1. monoclinic hafnia, complex formed by a C substitutional on O and a Sc substitutional on Hf (C_{O}–Sc_{Hf}), charge +2, spin 1/2, on the O site with 3 Hf at a mean 2.08 Å, about C1 symmetry, nucleus: Hf with 7 O at 2.07 to 2.21 Å, 2.9 Å from the atom with the most spin: HSE (remark: the isotropic part lacks core polarization) isotropic hyperfine coupling constant of ¹⁷⁷Hf 17.9 MHz, dipolar ¹⁷⁷Hf hyperfine coupling constant T (A∥ = a_iso + 2T) 1.99 MHz